formula, symmetry, case, method, remark, result
orthorhombic CdMg₂ZnTe₄, "Pmm2, no. 25", -, PET-OMat-S (machine-learned potential), -, lowest q = 0 optical phonon frequency ν_opt (minus sign if imaginary) 35.12 cm-1
Ba2UCdO6, Fm-3m, -, GGA-PBEsol, -, G_Hill 46.63 GPa; Hill Young's modulus EH 123.1 GPa; Hill-averaged Poisson ratio 0.320; longitudinal sound velocity vl (polycrystalline) 4.838 km s⁻¹; polycrystalline transverse sound velocity 2.488 km s⁻¹
CuSnPAs, I212121, -, GGA-PBEsol, -, formation energy 0.00 eV atom⁻¹
Sc3O4Br, P4/mmm, on the lattice of Lu3O4Br, GGA-PBEsol, -, calculated energy gap 2.00 eV
rhombohedral PdAu₂Sn₄, "R-3m, no. 166", on the lattice of PdAu2In4, HSE, -, DOS near EF (about ±0.2 eV) 0.358 states/eV per atom
Ti2Co3Al, P4/mmm, "-2.25% biaxial strain in the (001) plane, other dimensions held", GGA-PBEsol, -, net spin moment 0.23 μB per atom
tetragonal Nb₂MoRu, "P4/mmm, no. 123", -, LDA, -, DOS near EF (about ±0.2 eV) 0.503 states/eV per atom
cubic Sr₂ScAuO₆, "Fm-3m, no. 225", -, PBEsol0, -, calculated energy gap 3.93 eV
tetragonal FePt₆Zn, "P4/mmm, no. 123", -, GGA-PBEsol, -, formation energy -0.27 eV atom⁻¹
Ta4FeZn, P4/mmm, -, HSE, -, calculated energy gap 0.00 eV
monoclinic MnPd₂, "C2/m, no. 12", -, AM05, doubtful: it includes the strain energy of another functional's geometry, formation energy -0.16 eV atom⁻¹
Fe5Co5PtNi, Imm2, +1% biaxial strain in the (001) plane, GGA-PBEsol, -, atomic volume 11.4 Å³/atom